Computed values

r2SCAN meta-GGA gives Ni3Cu in Pm-3m a real part ε1 of the complex permittivity for 633 nm light of -12 and an ε2 at 633 nm of 16.